Simulation summary

With r²SCAN on r²SCAN+rVV10 geometries, we obtain for a free-standing (-111) film of 6 cation layers cut from monoclinic (P21/c) HfO2 (2×1 cell, bare, doped with 2 Al for Hf and 1 O vacancy per 87 Å² cell, dopants in the outermost cation layer) (remark: the same calculation in r2SCAN+rVV10 missed its lab check) a segregation energy from the film's middle (negative if favorable) of -0.920 eV per Al.
With DFT-r2SCAN, we obtain for an In atom (bonded to 5 O; 3.54 Å from the defect) at an O vacancy holding two H (charge +2; as one H on metal and a hydroxyl; the missing O was bonded to 1 In and 3 Zn; nearest metals Zn at 1.9 Å, In at 1.9 Å, Zn at 2.0 Å, Zn at 3.1 Å and Zn at 3.2 Å) in low-density amorphous InGaZnO$_4$ (4.75 g/cm³) (remark: not checked against measurements; a learned potential made the glass; without the cell's charged background, about 0.2 eV higher per unit of positive charge; with the core hole its sign may differ) an initial-state In 1s binding-energy shift (relative to its element's mean in the defect-free film) of 0.16 eV and an initial-state In 1s binding-energy shift (relative to the same atom without the defect) of -0.01 eV.
Calculations on an S atom (in C4H9S; bonded to C, and to 3 W of the surface) of reacted BuSH (split into C4H9S (on W) and H (on W)) on clean W(110) (coverage 0.88 per nm²) with PBEsol ΔSCF on r²SCAN+rVV10 geometries (remark: its lab check passed, but had no case like this; other products may be lower) yield a core-level S 2p3/2 binding energy (from the Fermi level, calibrated to one measured line) of 163.05 eV.
Calculations on As on N's site in wurtzite GaN (space group P63mc) (charge +1, spin 1/2, about C1 symmetry, nucleus: Ga with 3 N at 1.92 to 1.93 Å and 1 As at 2.29 Å, 2.29 Å from the atom with the most spin) with r²SCAN on HSE06 geometries yield a quadrupole coupling eQVzz/h of ⁶⁹Ga of 15.9 MHz and a net spin on the atom (in its Voronoi cell) of -0.002 electrons.
With optB88-vdW//r²SCAN+rVV10, we obtain for MoO2Cl2 adsorbed on a full inhibitor layer of trimethoxy(propyl)silane (bound by Si(nPr)(OMe)3 + H* → SiC5H13O2* + CH4O; 2.0 per nm²) on amorphous TiO$_2$ with 4.1 OH/nm² (1.46 nm² cell) (remark: not checked against measurements; one patch of a glass that a learned potential made) a molecular adsorption energy (negative if bound) of -1.43 eV.
With PBEsol on r²SCAN+rVV10 geometries, we obtain for a free-standing ZrO$_2$ slab (parent phase: cubic Fm-3m, orientation: (100), cation layers: 5) (bare, held to its symmetry) (remark: not checked against measurements; keeps its phase only while its symmetry is held) a surface energy (mean of both faces) of 1.73 J/m², an energy relative to the bulk monoclinic (P21/c) phase of 699.6 meV per cation and a magnitude of the difference between its faces' vacuum levels of 0.00 eV.
Calculations on a substitutional F impurity in trigonal tellurium with r²SCAN+rVV10 with HSE06 band edges (remark: an unsure finite-size correction; spin-orbit coupling matters here, and is left out; a charge may not be stable; this method missed its lab check) yield a transition level above valence band (+1/0) of 0.19 eV, a transition level below conduction band (+1/0) of 0.43 eV, a transition level above valence band (0/-1) of 0.26 eV and a transition level below conduction band (0/-1) of 0.35 eV.
Calculations on Nb at the Al position in alpha-alumina (space group #167) (charge +2, no free-carrier scattering, 1e20 defects/cm³) with PBEsol (partly with r²SCAN force constants) + T-matrix and Boltzmann transport (remark: the same calculation in r2SCAN missed its lab check on dopants that give free carriers) yield a mean phonon-defect scattering rate from the mass change alone (2 THz) of 0.61 ns⁻¹, a mean phonon-defect scattering rate from the mass change alone (3 THz) of 4.7 ns⁻¹, a mean phonon-defect scattering rate from the mass change alone (4 THz) of 32 ns⁻¹, a mean phonon-defect scattering rate from the mass change alone (6 THz) of 170 ns⁻¹, a mean phonon-defect scattering rate from the mass change alone (8 THz) of 76 ns⁻¹ and a mean phonon-defect scattering rate from the mass change alone (12 THz) of 37 ns⁻¹.
With r²SCAN+rVV10, we obtain for a free-standing HfO$_2$ slab (parent phase: polar orthorhombic Pca21, orientation: (011), cation layers: 8) (polar axis c, with 1 × (O replaced by NH) on each face per 37 Å² cell) (remark: not checked against measurements; it may have no barrier to the lower form; only metastable) a mean bond length in cation layer 7 (counted from the polarization's positive face) of 2.138 Å and a mean bond length in cation layer 8 (counted from the polarization's positive face) of 2.085 Å.
Calculations on an isolated pair of neutral P and Se atoms (lowest electronic state found) with scalar-relativistic r²SCAN yield a highest occupied orbital energy (1.1 Å apart) of -2.55 eV, a highest occupied orbital energy (1.2 Å apart) of -2.67 eV, a highest occupied orbital energy (1.3 Å apart) of -2.86 eV, a highest occupied orbital energy (1.4 Å apart) of -3.10 eV, a highest occupied orbital energy (1.5 Å apart) of -3.38 eV and a highest occupied orbital energy (1.6 Å apart) of -3.67 eV.
Calculations on the reaction NH3* → NH2* + H* on Ru(0001) precovered with 1.3 dmbd per nm² (1.59 nm² cell, dmbd: 2,3-dimethylbutadiene) with r²SCAN+rVV10//rev-vdW-DF2 (remark: not checked against measurements) yield a reaction energy (each species adsorbed separately) of -0.26 eV.
Calculations on one Ar atom in sp²-bonded amorphous phase of BN (at one cell's bottleneck, in a ring of 9 B and 9 N atoms, centred 2.13 Å from the nearest atom of the undisturbed glass, closest contact Ar to N 2.53 Å) with r²SCAN+rVV10 (remark: the glass is a bond-switching model; bonds of the glass change) yield a length of the hop over the barrier of 6.0 Å, a largest net move of an atom of the glass in the hop over the barrier of 0.3 Å, a barrier of that single hop from its shallower side (at coarser settings) of 1.05 eV and a barrier of that single hop from its deeper side (at coarser settings) of 1.42 eV.
With LAK on r²SCAN geometries, we obtain for an O atom (bonded to 1 In and 3 Zn at 1.95 to 2.13 Å) in amorphous In-Ga-Zn-O (In:Ga:Zn = 1:1:4) (defect-free, quenched sample 1) (remark: such values missed their lab check; a learned potential made the glass) a quadrupole coupling C_Q of ¹⁷O of -3.01 MHz.
Calculations on decomposition of surface-bound SiH$_3$N(CH$_3$)$_2$ to N(CH$_3$)$_2$* and SiH$_3$* on Ru/Si-terminated CsCl-type RuSi (110) with RPBE//rev-vdW-DF2 (remark: not checked against measurements) yield a reaction energy (each species adsorbed separately) of 0.62 eV.
With ωB97M-V//ωB97X-D3(BJ), we obtain for the reactant complex of the gas-phase insertion GaF3 + SiCl2 → Ga(SiCl2F)F2 (singlet) (remark: not checked against measurements) an enthalpy at 298 K relative to the separated reactants of -137.5 kJ/mol.
With HSE06 on r²SCAN geometries, we obtain for an In atom (neighbours O at 2.09, 2.12, 2.20, 2.28 and 2.40 Å; nearest metal Zn at 3.21 Å; 2.24 Å from the defect) at an O vacancy (charge +1; the missing O was bonded to 2 In and 1 Ga; nearest metals Ga at 1.8 Å, In at 2.2 Å, In at 2.2 Å, Ga at 3.3 Å and Ga at 3.5 Å) in amorphous In-Ga-Zn-O (In:Ga:Zn = 1:1:2) (remark: not checked against measurements; a learned potential made the glass; it may ionize in a larger cell; this method's Ga and In couplings were 30 to 70% too small in two measured radicals; the isotropic part lacks core polarization; this form is never the stable one in HSE06) an isotropic ¹¹⁵In hyperfine coupling of 990 MHz, a principal ¹¹⁵In hyperfine value (smallest in size) of 957 MHz, a principal ¹¹⁵In hyperfine value (middle in size) of 961 MHz and a principal ¹¹⁵In hyperfine value (largest in size) of 1053 MHz.